Calculated properties

O8Ti3W [P2/m] (at a pressure of 7.5 GPa) was studied in DFT (PBEsol), where its V/N equals 10 A^3/atom.
Within rev-vdW-DF2, WMoP2Br2 [P-6m2] (at 1 GPa) is found to have a unit-cell parameter a of 3.213 Å, a cell length c of 12.34 Å, a mass density of 7.551 g/cm³, a mean nearest-neighbour (NN) spacing of 2.548 Å, a smallest first-neighbour distance of molybdenum of 2.639 Å and a longest Mo bond length in the first coordination shell of 2.639 Å.
CEuSeZn2 [P3m1] was studied in DFT (PBE), where its calculated band gap equals 0.0 eV.
CN3Nb2Ta2 [I4/mmm] was studied in DFT-LDA, where its calculated band gap equals 0.0 eV.